| crystal | symmetry | functional | calculated TASK band gap indirectness (E_dir − Eg) [eV] |
|---|---|---|---|
| C1 F1 K1 O3 Zn1 | No. 188 | TASK | 0.00 |